Computed values

Within HSE06, the Pd_Mg (q = 0) defect in Pd2HfMg (space group P63/mmc, hexagonal) (32-atom simulation cell) is found to have an electronic density of states near the Fermi level (within about 0.4 eV) of 0.444 states/eV per atom. The (11-20) surface of InSnBr3 (space group R-3) (7.8 Å film) was studied in WC, where its calculated smallest direct gap equals 1.849 eV. Within LDA, Zn2SrRb2Se3S (space group Cm, monoclinic) (remark: doubtful: it includes the strain energy of another functional's geometry) is found to have a mixing enthalpy with respect to C2/m Rb2SrZn2S4 and C2/m Rb2SrZn2Se4 of 8.521 meV per atom. Co2CaAs2 (space group I4/mmm, tetragonal) was studied in PBEsol, where its calculated E_gap equals 0.00 eV. Within PBEsol, a silver fluoride(10-10) slab (space group P63/mmc, hexagonal) (slab thickness = 7.9 Å) is found to have a calculated E_gap of 0.00 eV. As measured, bulk AgF (rocksalt, Fm-3m) has a band gap of 2.8 eV (indirect). Within r2SCAN+D4, Al3N2P (space group I-4m2, tetragonal) is found to have a calculated largest Eg near the Fermi energy of 0.501 eV and a calculated energy gap between occupied and unoccupied states of 0.501 eV. MnCr3Ga2 (space group Amm2) was studied in MACE-MPA-0 (machine-learned potential), where its transverse elastic wave velocity in the polycrystal equals 3.551 km s⁻¹ and its Debye temperature (elastic) equals 497.7 K. Within MS0, Fe4As4SbP3 (space group Cm) is found to have an E_f of -0.31 eV atom⁻¹. Within HSE06, an In4MgSr5(110) slab (space group P4/mmm, tetragonal) (slab thickness = 5.7 Å) (remark: doubtful: it includes the strain energy of another functional's geometry) is found to have a surface energy γ of 0.54 J/m². The Hg_Li (q = 0) defect in AlHg2LiSe4 (space group I-4, tetragonal) (40-atom supercell, elemental reference states) was studied in HSE06 (remark: doubtful: it includes the strain energy of another functional's geometry), where its defect formation energy equals 2.93 eV. Within LDA, a SnAuPd4(010) slab (space group C2/m, monoclinic) (slab thickness = 7.9 Å) is found to have an electronic density of states near the Fermi level (within about 0.2 eV) of 0.531 states/eV per atom. The N_O defect (site 2 of 3) in RbSO2H (space group C2/m, monoclinic) (substitution level 1/16) was studied in mBEEF (remark: doubtful: it includes the strain energy of another functional's geometry), where its ΔE_sub equals 4.89 eV. WCl3Br (space group Immm, orthorhombic) was studied in B3PW91, where its calculated energy gap between occupied and unoccupied states equals 1.480 eV. a La4Te3S(11-20) slab (space group R-3m, rhombohedral) (slab thickness = 10.9 Å) was studied in N12, where its electronic density of states near the Fermi level (within about 0.2 eV) equals 1.335 states/eV per atom. Within r²SCAN, a Zr4Mg5(101) slab (space group I4/mmm, tetragonal) (slab thickness = 7.6 Å) is found to have a mean distance to the closest neighbouring atom of 2.983 angstrom, a distance between the top and bottom atomic planes of the slab of 6.189 angstrom and a shortest interatomic contact of 2.885 angstrom. A thin (110)-oriented layer of ZnTi2Zr3 (around 9 angstroms thick, outermost titanium swapped out for vanadium) was studied in PBEsol+DMFT, where its long-time d-shell moment in the paramagnet (maximum over sites) equals 0.869 μ_B, its largest instantaneous d-electron local moment equals 2.203 μ_B and its ratio of the quasiparticle effective mass to the band mass equals 1.265. a CuNb2Ti(110) slab (space group P4mm, tetragonal) (slab thickness = 4.6 Å) was studied in PBEsol, where its surface energy γ equals 2.15 J/m². The Cu_Co defect (site 2 of 4) in cobalt aluminide (space group P3m1, trigonal) (25% Cu-doped) was studied in BLYP, where its electronic density of states near the Fermi level (within about 0.4 eV) equals 0.857 states/eV per atom, its spin polarization near EF equals -26.64 %, its total spin magnetic moment of the cell equals 1.853 μ_B and its largest on-site spin moment equals 0.996 μ_B. Within MS-B86bl, the Ca_W defect in WBa2O5 (space group Pnma, orthorhombic) (substitution level 1/4) is found to have a total spin magnetic moment of the cell of 2.003 μ_B and a largest on-site spin moment of 0.511 μ_B. A neutral Ga-on-Se antisite (site 1 of 2) in Ga3AlSe2S2 (space group P3m1) (32-atom cell, from the pure elements) was studied in rVV10, where its defect formation energy equals 2.74 eV. Within PBEsol, the (11-20) surface of V4InAlC2 (space group P-6m2) (7.3 Å film) is found to have a surface energy γ of 2.82 J/m². Within r2SCAN+D3(BJ), As3Se2SCl3 (space group R3, rhombohedral) is found to have a conduction-band effective mass of 0.35 m_0. Within PBEsol, the Cu_i (q = 0) defect in Ni5O8 (space group R-3m, rhombohedral) (26-atom simulation cell) (remark: doubtful: the cells may be in different spin or electronic states, so their differences needn't come from the stated change) is found to have an electronic density of states near the Fermi level (within about 0.4 eV) of 0.449 states/eV per atom, a spin polarization near EF of 10.63 % and a largest on-site spin moment of 1.288 μ_B. Within DD-RSH-CAM, the Br_S defect (site 2 of 3) in wurtzite-stannite copper zinc germanium sulfide (space group Pmn21, orthorhombic) (substitution level 1/16) is found to have a calculated largest Eg near the Fermi energy of 1.071 eV, a calculated energy gap between occupied and unoccupied states of 1.071 eV, a total spin magnetic moment of the cell of 1 μ_B and a largest on-site spin moment of 0.223 μ_B. When undoped Cu2ZnGeS4 (orthorhombic, Pmn21) is measured, the band gap is 2.1 eV.